bare α-Al₂O₃(11̄02) slab, ordered monolayer of the thiol C12H26S (R-SH → RS* + H*, R = dodecyl, H* on a surface anion) by rev-vdW-DF2 (remark: this kind of calculation missed its lab check) → preferred areal density based on per-molecule energy (2.74 versus 4.11) 4.11 molecules/nm²
amorphous SiO₂ surface with 4.1 OH groups per nm², band of the Si-O stretch of OH bonded to Si (mixed with the motion of the slab's own bonds; the 2nd highest in wavenumber of 3 such; 2 modes per cell) at the reacting site after the step O-H* + HfCl4 → O-HfCl3* + HCl, 1.5 nm² cell by r2SCAN+rVV10 (remark: such values missed their lab check in r2SCAN+rVV10; one small patch, and a learned potential made the glass; the product may have lower forms) → harmonic vibrational frequency (intensity-weighted average) 973 cm⁻¹, vibrational wavenumber in the harmonic approximation with hydrogen exchanged for deuterium 958 cm⁻¹
the reaction HCOOH* → HCOO* + H* on Ru(0001) precovered with 1.3 hfac per nm², 1.59 nm² cell, hfac: hexafluoroacetylacetonate by harmonic transition-state theory on r2SCAN+rVV10//rev-vdW-DF2 (remark: the same calculation in rev-vdW-DF2 missed its lab check on clean surfaces' barriers; an adsorbed state may be short-lived) → log₁₀ of the forward rate constant kf (s⁻¹) at 200 °C 9.2, log₁₀ of the forward rate constant kf (s⁻¹) at 300 °C 9.9, log₁₀ of the forward rate constant kf (s⁻¹) at 400 °C 10.4
rutile GeO₂ [P4₂/mnm], Ge-site vanadium, in its lowest form at each charge by r2SCAN (remark: the supercell may bias an open shell's anisotropy; not checked against measurements) → slope of the defect formation energy versus biaxial strain in the (001) plane (tensile positive) for charge state 0 -3 meV/%, strain coefficient of the formation energy for uniaxial stress along [100], tension positive, charge state q = 0 -1 meV/%
hydroxylated monoclinic HfO₂(001) surface bearing 7.6 bridging OH per nm², reaction O-H* + O-SiH2(NEt2)* → (O)2SiH2* + HNEt2 (later ligand exchange; following O-H* + SiH2(NEt2)2 → O-SiH2(NEt2)* + HNEt2; the grafted Si is bonded to one O of the surface), 1.06 nm² cell by transition-state theory on rev-vdW-DF2//r2SCAN+rVV10 (remark: r2SCAN+rVV10 missed its lab check on barriers) → decadic logarithm of the unimolecular rate constant in s⁻¹ for barrier crossing at 100 °C 1.8, decadic logarithm of the unimolecular rate constant in s⁻¹ for barrier crossing at 200 °C 4.1, decadic logarithm of the unimolecular rate constant in s⁻¹ for barrier crossing at 300 °C 5.6, decadic logarithm of the unimolecular rate constant in s⁻¹ for barrier crossing at 400 °C 6.6
amorphous mixed oxide of indium, gallium and zinc in the atomic proportions 1:4:1, Ga atom (bonded to 5 O at 1.89 to 2.02 Å), defect-free, quenched sample 3 by LAK on r2SCAN geometries (remark: such values missed their lab check; a learned potential made the glass) → gallium-71 quadrupolar coupling C_Q -12.4 MHz
gaseous Mo(CF3)F5, name: pentafluoro(trifluoromethyl)molybdenum by binary-encounter-Bethe (BEB) theory on G0W0 levels//ωB97X-D3(BJ) (remark: not checked against measurements) → ⟨σ_ion v⟩ for Maxwellian electrons at kT_e = 2 eV 3.7e-17 m³/s, ⟨σ_ion v⟩ for Maxwellian electrons at kT_e = 3 eV 6e-16 m³/s, ⟨σ_ion v⟩ for Maxwellian electrons at kT_e = 5 eV 7e-15 m³/s, ⟨σ_ion v⟩ for Maxwellian electrons at kT_e = 10 eV 5.8e-14 m³/s
vacuum-separated ZrO₂ (110) slab containing 4 cation planes and constructed from the nonpolar orthorhombic structure (space group Pbcn), indexed on a 5.0 × 5.6 × 5.2 Å cell, with 2 H2O taken up on each face per 39 Å² cell by r2SCAN on r2SCAN+rVV10 geometries (remark: the same calculation in r2SCAN+rVV10 missed its lab check; the Pbcn crystal isn't quite a minimum; the bare film is only metastable; it may have no barrier to the lower form; only metastable) → adsorption energy per H₂O relative to the bare film (negative if favorable) -1.824 eV
clean (0001) surface of β-Si₃N₄, C atom (bonded to 3 C and N; C-C 1.53 Å, C-N 1.56 Å) of intact adsorbed SiH2(NHtBu)2, coverage 0.67 per nm² by r2SCAN on r2SCAN+rVV10 geometries (remark: the surface is metastable, as it has a lower form; partly dissociated, with a bond stretched by over 18%; at best metastable, as a reacted form is lower) → ground-state Bader charge of C 0.28 e, q_Bader(C) with the core hole (hole charge included) -0.74 e, Bader electron gain ΔN of the adsorbate in response to core ionization (overestimates the transferred charge) 0.16
amorphous Ga-Zn-O with Ga:Zn = 5:1, Ga atom (neighbours O at 1.87, 1.88, 1.98, 1.98 and 1.99 Å; nearest metal Ga at 2.73 Å), defect-free, quenched sample 5 by HSE06 ΔSCF on r2SCAN geometries (remark: not checked against measurements; a learned potential made the glass) → Ga 2p XPS binding energy shift vs. the mean over Ga atoms in the defect-free film -0.07 eV
GaN, N-site O complexed with Ga-site Li, charge +1, spin 1, about C1 symmetry, nucleus: Ga with 4 N at 1.93 to 1.95 Å, 1.95 Å from the atom with the most spin, the 3rd highest in isotropic coupling's size of 3 such by PBEsol on HSE06 geometries (remark: the isotropic part lacks core polarization) → Fermi contact term for ⁶⁹Ga -33.9 MHz, dipolar hyperfine coupling T(⁶⁹Ga) (A∥ = A_iso + 2T) 1.05 MHz
diamond-cubic Ge [Fd-3m], S on Ge's site next to Sn on Ge's site, net spin 0 μB at charge +2 and 1 μB at charge +1 by HSE06 (remark: such energies were too low in their lab check) → photon energy of vertical emission on electron capture at charge +2, if radiative 0.43 eV, vertical photoionisation energy for electron release from charge state +1 0.50 eV, vertical luminescence energy for valence-band hole capture, initial defect charge +1 0.29 eV, vertical photoionization energy for hole emission from charge state +2 0.36 eV